DFT-r2SCAN run on (Ca, Nb):ZrO2, antipolar orthorhombic Pbca, Ca/(all cations) = 6.25%, Nb/(all cations) = 12.5%, stress-free, one quasi-random Zr26Nb4Ca2O64 cell (remark: not checked against measurements) finished: minimum pseudocubic lattice parameter = 5.038 Å, second-longest pseudocubic lattice parameter = 5.101 Å, longest pseudocubic lattice constant = 5.266 Å
HSE06 on r2SCAN geometries run on a-In-Zn-O (cation ratio In:Zn = 5:1), Zn atom (bonded to 4 O; 3.06 Å from the defect) at an O vacancy holding one H (charge +1; as H on metal; the missing O was bonded to 3 In; nearest metals In at 2.1 Å, In at 2.3 Å, In at 2.4 Å, Zn at 3.1 Å and In at 3.8 Å) (remark: such values missed their lab check; a learned potential made the glass) finished: electric quadrupole interaction constant C_Q(⁶⁷Zn) = -21.5 MHz
RPBE ΔSCF on r2SCAN+rVV10 geometries run on Mo(110) (clean surface), Mo atom (bonded to 4 N, and to 3 Mo of the surface) of intact adsorbed Mo(NMe2)4, coverage 0.89 per nm² (remark: not checked against measurements; partly dissociated, with a bond stretched by over 18%; less sure for a transition metal in a compound) finished: core-level Mo 3d5/2 binding-energy shift (relative to Mo bonded to 4 N in gaseous Mo(NMe2)4, after adding the adsorbate-free surface's work function) = -0.67 eV
LAK on r2SCAN geometries run on R3m-phase InGaZnO4 doped on the O site at I/(I + O) = 2.78 at.% (1.4×10²¹ I atoms/cm³), crystal with Ga and Zn in separate layers, periodic array of neutral dopants, site beside 1 Ga and 3 Zn, at the undoped r2SCAN lattice, no spin-orbit coupling (remark: the same calculation in HSE06 missed its lab check) finished: calculated Δ(EC − EV) of the pristine host with the same density n of jellium-compensated electrons = 0.017 eV, shift of the absorption edge to higher energy in the dopant-free host with the same number of extra electrons in jellium = 1.343 eV, conductivity effective mass of the undoped host with an equal electron concentration in jellium = 0.465 m_e, unscreened plasma frequency of the undoped host with the same number of electrons in a jellium background = 2.01 eV
rev-vdW-DF2//r2SCAN+rVV10 run on SiHMe3 adsorbed on bare β-Si3N4(0001), coverage 0.67 per nm², reacted: split into SiC2H7 (on N and Si) and CH3 (on Si), 1 Si-C bond opened (remark: not checked against measurements; the surface is metastable, as it has a lower form; other products may be lower) finished: reactive adsorption energy from the gas (negative if exothermic) = -4.00 eV
rev-vdW-DF2 run on m-ZrO2(-111) surface without adsorbates, band of the Hf-Cl stretch of Cl bonded to Hf (one mode per cell) at the reacting site after the step HfCl3* → HfCl2* + Cl* (earlier: HfCl4 dissociates at its bond to Cl), 1.3 nm² cell (remark: not checked against measurements; the product may have lower forms; less sure, as it couples to atoms that were held) finished: IIR per cell (E ⊥ surface) = 14 km/mol
binary-encounter-Bethe (BEB) theory on G0W0 levels//ωB97X-D3(BJ) run on gaseous SiMe3(NHMe), name: trimethyl(methylamino)silane (remark: not checked against measurements) finished: total electron impact ionisation cross-section at 10 eV = 0.174 Å², total electron impact ionisation cross-section at 12 eV = 0.712 Å², total electron impact ionisation cross-section at 15 eV = 2.49 Å², total electron impact ionisation cross-section at 20 eV = 6.97 Å², total electron impact ionisation cross-section at 30 eV = 13.2 Å², total electron impact ionisation cross-section at 50 eV = 18.1 Å²
HSE06 ΔSCF on r2SCAN+rVV10 geometries run on hydroxylated anatase TiO2(001) surface (4.7 terminal OH/nm²), surface Ti atom (bonded to 4 O, and to 2 F of the adsorbate; 1.7 Å below the adsorbate-free surface's top heavy atom) beside reacted NF3 (split into NO (with O from the slab, with no bond to the surface) and 3 × F (on Ti)), coverage 0.78 per nm² (remark: its lab check passed, but had no case like this; the real surface's full reconstruction is left out; other products may be lower; less sure, as electrons probably drifted into a level that the hole pulls down; less sure for a transition metal in a compound) finished: titanium 2p3/2 core-electron binding energy shift (ΔCEBE) from the same level in the substrate = 0.53 eV
r2SCAN with HSE06 band edges run on wurtzite beryllia, Se substitutional on O (remark: the carriers may be the host's own; the host's gap may be too narrow; the carriers probably lie mostly on the host's atoms) finished: trap level Et − Ev (0/2-) = 8.96 eV, trap depth Ec − Et (0/2-) = 0.61 eV
r2SCAN ΔSCF on r2SCAN+rVV10 geometries run on ZnO(0001) (wurtzite, hydroxylated, 5.6 bridging OH/nm²), C atom (bonded to H and 2 C; one of 4 alike) of intact adsorbed HfCp(NMe2)3, coverage 0.92 per nm² (remark: its lab check passed, but had no case like this; the slab has an unscreened polarization field; partly dissociated, with a bond stretched by over 18%; the slab's own field lowers the top's lines by roughly 0.2 eV against the substrate's; a bond of the surface opens) finished: binding energy Eb of the carbon 1s level with respect to the vacuum level of the surface without adsorbates (calibrated to one measured line) = 286.24 eV
DD-r2SCAN run on w-aluminium nitride, P substitutional on Al, net spin 1 μB at charge +1 and 0 μB at charge 0, in a metastable form at charge +1 (remark: one charge is never the lowest (negative U); such values missed their lab check) finished: structural relaxation energy of the q = +1 state from the atomic positions of the q = 0 state = 1.50 eV, electron–phonon coupling strength (Huang–Rhys factor) in charge state +1, from the geometry of charge state 0 = 32, effective mode energy in charge state +1, one-dimensional +1/0 configuration coordinate = 43 meV, structural relaxation energy of the q = 0 state from the atomic positions of the q = +1 state = 1.84 eV, electron–phonon coupling strength (Huang–Rhys factor) in charge state 0, from the geometry of charge state +1 = 29, effective mode energy in charge state 0, one-dimensional +1/0 configuration coordinate = 60 meV
DD-PBE0 on HSE06 geometries run on cubic diamond (carbon), substitutional Be dopant, charge 0, spin 1, about Cs symmetry, nucleus: C with 3 C at 1.50 to 1.52 Å and 1 Be at 1.61 Å, 2.74 Å from the atom with the most spin finished: ¹³C isotropic hyperfine parameter a_iso = 5.22 MHz, ¹³C anisotropic hyperfine parameter b (A∥ = a + 2b) = 4.31 MHz, Voronoi atomic spin population ρ = 0.069 electrons
DFT-r2SCAN run on amorphous InGaZnO_x (In/Ga/Zn molar ratio 4/1/1), O atom (bonded to 4 In; 2.75 Å from the defect) at an O vacancy (charge 0; the missing O was bonded to 4 In; nearest metals In at 1.6 Å, In at 1.9 Å, In at 2.0 Å, In at 2.7 Å and In at 3.6 Å) (remark: not checked against measurements; a learned potential made the glass; with the core hole its sign may differ) finished: initial-state chemical shift of the O 1s binding energy from its mean in the defect-free film = 0.21 eV, initial-state oxygen 1s core-electron binding energy minus that of the same atom without the defect = 0.02 eV
r2SCAN+rVV10//rev-vdW-DF2 run on CoSi2(110) surface reaction SiIN(C(CH3)(NCH(CH3)2))(CH(CH3)2) → iPr-amd + SiI (Co/Si termination, all species adsorbed), iPr-amd: N,N'-diisopropylacetamidinate (remark: not checked against measurements) finished: surface reaction energy ΔE, each adsorbate in its own cell = -0.87 eV
DFT-HSE06 run on Al2SbAs [P-4m2], Ti interstitial, an ordered alloy (remark: a lower state may be missing; this method missed its lab check on levels) finished: luminescence band width at 300 K for capture of an electron by the defect with charge +2 = 0.20 eV
LAK on r2SCAN geometries run on a-In-Zn-O (cation ratio In:Zn = 1:2), In atom (bonded to 6 O; 3.60 Å from the defect) at an O vacancy holding one H (charge -1; as H on metal; the missing O was bonded to 4 Zn; nearest metals Zn at 1.6 Å, Zn at 1.6 Å, Zn at 1.8 Å, Zn at 2.1 Å and Zn at 3.3 Å) (remark: such values missed their lab check, which had only other elements; a learned potential made the glass; it may ionize in a larger cell; metals trap two of the electrons, and in HSE06 such forms are almost never as stable as charge +1) finished: quadrupole coupling constant C_Q of ¹¹⁵In = -264 MHz
HSE06-D3(BJ) on r2SCAN+rVV10 geometries run on one Xe atom on free-standing monolayer 1H-MoS2 with a hole of one ring (three Mo and three S columns) (remark: r2SCAN+rVV10 missed its lab check on the few such cases measured; the empty sheet may be in a higher spin state) finished: E(physisorbed system) − E(clean surface) − E(free adsorbate) = -0.740 eV
transition-state theory on rev-vdW-DF2//r2SCAN+rVV10 run on GaN(0001), with three F for every four top Ga atoms, ligand transfer F* + SiCl2(CH3)2 → Cl* + SiFCl(CH3)2, which hands Cl to a top Ga atom (originally bonded to 3 N and 3 F), 1.40 nm² cell (remark: r2SCAN+rVV10 missed its lab check on barriers; a higher saddle may lie on the way; other bonds change too; the polar slab has an unscreened field; the products lie above the transition state) finished: base-10 logarithm of the forward rate constant in s⁻¹ at 150 °C, with the adsorbed state as the initial state = 9.0, base-10 logarithm of the forward rate constant in s⁻¹ at 250 °C, with the adsorbed state as the initial state = 9.7, base-10 logarithm of the forward rate constant in s⁻¹ at 350 °C, with the adsorbed state as the initial state = 10.2
LAK on r2SCAN geometries run on amorphous InGaZnO_x (In/Ga/Zn molar ratio 2/1/2), 28 In atoms, defect-free, quenched sample 5 (remark: such values missed their lab check, which had only other elements; a learned potential made the glass) finished: mean absolute ¹¹⁵In quadrupolar coupling constant C_Q over all sites = 189 MHz, mean absolute ¹¹⁵In C_Q of the 17 InO5 sites = 210 MHz, mean absolute ¹¹⁵In C_Q of the 9 InO6 sites = 163 MHz
DFT-r2SCAN run on Ru [Fm-3m], in shear on (111) along [1-10], other stresses relaxed (remark: this method missed its lab check; in r2SCAN an instability sets in before the peak) finished: ideal shear strength (ISS) taken as the first peak in true stress = 26.6 GPa, ideal-strength-to-shear-modulus ratio = 0.174
LC-ωPBE-D3(BJ)/SMD//B3LYP-D4 run on the aqueous cleavage of the Si-O bond of Si(OSiH3)3-OH (a cluster model of SiO2) by F⁻ with NH4⁺, 3 further explicit waters, etchant at 1 mol/L, its parts already together, associative path (remark: this method missed its lab check) finished: Gibbs energy of the addition intermediate at 25 °C measured from the isolated reactants = 30.9 kJ mol⁻¹, ΔG‡ of the second TS (Si–O scission with H transfer, 25 °C) measured from the separated reactants = 68.4 kJ mol⁻¹, Gibbs free energy of the product complex relative to the separated reactants at 25 °C = 51.4 kJ mol⁻¹
PBEsol on HSE06 geometries run on SiO2/4H-SiC (polar faces), Si dangling bond (backed by three C) with added SH (charge 0; 0.8 Å into the amorphous SiO2 from the interface at the Si face (0001) of 4H-SiC; nearest its centre are S at 0.8 Å, H at 1.3 Å and Si at 1.7 Å) in a stack (remark: atoms' shifts narrowly missed their lab check; one small model of the interface) finished: defect-induced Si 2p BE shift in the initial-state approximation (one atom, 1.7 Å from the defect center) = 1.09 eV, defect-induced C 1s BE shift in the initial-state approximation (one atom, 2.5 Å from the defect center) = -0.01 eV, defect-induced O 1s BE shift in the initial-state approximation (one atom, 2.6 Å from the defect center) = 0.06 eV, defect-induced O 1s BE shift in the initial-state approximation (one atom, 2.8 Å from the defect center) = -0.60 eV, defect-induced Si 2p BE shift in the initial-state approximation (one atom, 2.9 Å from the defect center) = -0.03 eV, defect-induced C 1s BE shift in the initial-state approximation (one atom, 2.9 Å from the defect center) = 0.44 eV
r2SCAN-D4//ωB97X-D3(BJ) run on gas-phase dissociative electron attachment e⁻ + NiMe2(cod) → NiMe(cod) + CH3⁻, cod: 1,5-cyclooctadiene (remark: not checked against measurements) finished: thermochemical threshold at 0 K = 2.14 eV
HISS run on O vacancy near the amorphous SiO2/β-Ga2O3(-201) interface, 0.9 Å into the β-Ga2O3 from interface 2, total charge +1, reaction: H in the O vacancy → the vacancy + H on a nearby anion (remark: one path at one site in one model; the products have a lower arrangement; not checked against measurements) finished: ETS − EFS = 0.58 eV, ΔE = E_final − E_initial = 1.19 eV
rev-vdW-DF2 run on H2 adsorbed on the N(CH3)2-precovered (4.3 nm⁻²), Al/Ni-terminated NiAl(110) surface, 0.94 nm² cell (remark: this method missed its lab check on clean surfaces) finished: chemisorption or physisorption energy (negative if bound) = -0.06 eV, ΔE_ads relative to the clean surface (positive = weaker adsorption) = -0.02 eV
transition-state theory on r2SCAN+rVV10 run on amorphous Si46N32C26H28 (SiCN:H, [H] = 21 at.%), reaction Si-C + HCl → Si-Cl + H-C of one molecule with one Si-C bond, at one 1.94 Å bond picked for a low transition state, with the attacked Si bonded to 2 N and 2 C, and the leaving C to 4 Si at angles of 85°, 91° and 134° to the bond (remark: not checked against measurements; the glass is a bond-switching model; this glass's gap and easiest reactions may be those of defects; the highest of 2 saddles; a higher saddle may lie on the way; no tunnelling or back reaction) finished: log10 of the rate constant in s⁻¹ from the pre-reaction complex at 400 °C = 2.8, log10(r/s⁻¹) for the per-bond rate r at 400 °C and an equilibrium gas pressure of 1 bar = -0.2, log10 of the rate constant in s⁻¹ from the pre-reaction complex at 900 °C = 7.0, log10(r/s⁻¹) for the per-bond rate r at 900 °C and an equilibrium gas pressure of 1 bar = 2.4
HSE06 on r2SCAN geometries run on a-In-Zn-O (cation ratio In:Zn = 2:1), O atom (bonded to 3 In; to 4 In without the defect; 2.69 Å from the defect) at an O vacancy holding one H (charge -1; as H on metal; the missing O was bonded to 3 In; nearest metals In at 1.8 Å, In at 2.0 Å, In at 3.0 Å, In at 3.5 Å and Zn at 3.5 Å) (remark: such values missed their lab check; a learned potential made the glass; it may ionize in a larger cell; metals trap two of the electrons, and in HSE06 such forms are almost never as stable as charge +1; includes a lasting rearrangement of the glass; the sign means little, as η is near 1) finished: ¹⁷O quadrupolar coupling constant C_Q = -5.87 MHz
DFT-r2SCAN run on tungsten mononitride [Pm-3m], Os substitutional on W finished: q_Bader(Os) = 0.73 e, Os magnetic moment = 0 Bohr magnetons, trace of the relaxation volume tensor = -1.2 Å3, shortest osmium-nitrogen distance = 2.00 Å
LAK on r2SCAN geometries run on a-In-Zn-O (cation ratio In:Zn = 1:3), Zn atom (bonded to 4 O; to 5 O without the defect; 2.01 Å from the defect) at an O vacancy with one H 2.4 Å away (charge -1; as H on metal; the missing O was bonded to 1 In and 3 Zn; the metals nearest to the vacant site are In at 1.7 Å, Zn at 1.8 Å, Zn at 2.0 Å, Zn at 2.3 Å and In at 3.3 Å) (remark: such values missed their lab check; a learned potential made the glass; it may ionize in a larger cell; metals trap two of the electrons, and in HSE06 such forms are almost never as stable as charge +1) finished: electric quadrupole interaction constant C_Q(⁶⁷Zn) = -18.4 MHz
PBEsol ΔSCF on r2SCAN+rVV10 geometries run on trimethylsilylated α-cristobalite SiO2(101) (2.4 OSiMe3/nm², 2.4 OH/nm²), C atom (in a molecule with no bond to the surface; bonded to 3 H and C; one of 4 alike) of intact adsorbed Zr(NEtMe)4, coverage 0.61 per nm² (remark: not checked against measurements; one of several forms of this termination) finished: C 1s binding energy shift vs. C bonded to 3 H and C in gas-phase TEMAZ = -0.63 eV
PBEsol on r2SCAN+rVV10 geometries run on P-3m1 hexagonal La2O3 (0001) film, free-standing, 6 cation layers, indexed on a 3.9 × 3.9 × 6.1 Å cell, 2×2 cell, bare, doped with 1 Lu for La per 53 Å² cell, dopants in the outermost cation layer (remark: not checked against measurements) finished: solution energy (taking up bixbyite Lu2O3 and giving off hexagonal La2O3) = 1.071 eV per Lu, change in vacuum-level discontinuity on dopant incorporation (surface near the dopants minus remote surface) = -0.18 eV
HSE06 on r2SCAN geometries run on amorphous InGaZnO_x (In/Ga/Zn molar ratio 10/1/1), O atom (bonded to 4 In; 1.88 Å from the defect) at an O vacancy with one H 3.1 Å away (charge -1; as H on metal; the missing O was bonded to 4 In; the metals nearest to the vacant site are In at 1.7 Å, In at 1.9 Å, In at 2.2 Å, In at 3.1 Å and In at 3.7 Å) (remark: such values missed their lab check; a learned potential made the glass; it may ionize in a larger cell; metals trap two of the electrons, and in HSE06 such forms are almost never as stable as charge +1) finished: ¹⁷O quadrupolar coupling constant C_Q = 2.67 MHz